Simulation summary

Formula, Symmetry, Case, Method, Result
ZrPbO4, P2/c, "bands: hse06, direction: fastest, kelvin: 300, field: 100, length: 50", ensemble Monte Carlo (on r²SCAN's valleys corrected by HSE06), electron drift mobility in the field direction from Monte Carlo simulation 98 cm²/(V s)
double perovskite TiNiLa2O6, -, -, GGA-PBEsol, "mean linear thermal expansion coefficient at 300 K (full QHA, PBEsol) 8.0 ×10⁻⁶ K⁻¹; proportion of the positive thermal expansion contribution cancelled by negative-Grüneisen phonons at 300 K in PBEsol 0.00 %"
SrMgPd, Pnma, -, r²SCAN, intermediate-to-maximum principal plasma frequency ratio 0.91; solar absorptivity of a planar surface 35 %; visible light transmittance of a film 10 nm thick 38 %; −ε_1/ε_2 at 633 nm 0.73; reflectance at 633 nm 65 %; reflectance difference between polarizations at 633 nm 7 points
ZnY2Te, Cmcm, -, optB86b-vdW, atomic volume 26 Å3/atom
AlMn2Si, I4/mmm, -, r²SCAN, ΔH_f -0.3 eV/atom
ZnIn2GeP4, I-42m, -, r²SCAN+rVV10, maximum directional lattice thermal conductivity at 300 K from the Boltzmann transport equation with r2SCAN 29.44 W/(m K)
Pt2AgSe3, P-3m1, -, r²SCAN+rVV10, compression modulus 72 GPa
AlMoZr, Amm2, (3 0 2) facet, r²SCAN, surface energy 2.2 J/m^2
FeSc6Te2, P-62m, -, r²SCAN, net spin moment 0.2 μB/atom
Ni4As3Se5, R3, -, r²SCAN+rVV10, D_calc 7.07 g cm⁻³; formation energy with respect to competing phases 18 meV per atom; E_coh per atom 3.85 eV/atom; N(E_F) 0.42 per eV per atom
Fe4NbZr, F-43m, -, r²SCAN, ΔH_f -0.1 eV/atom
NaCl-type ZrAs, -, -, isotropic Eliashberg theory in r²SCAN, r2SCAN-based critical temperature within the isotropic Migdal–Eliashberg formalism 7.1 K
SiTe, R3m, -, r²SCAN+rVV10, compression modulus 42 GPa
IrLi3, Pnma, (0 1 0) facet, r²SCAN, surface energy 0.6 J/m^2
Na2Te, Fm-3m, (1 1 0) facet, r²SCAN, surface energy 0.3 J/m^2
Pd5Sc3, Cmmm, -, r²SCAN, ΔH_f -0.9 eV/atom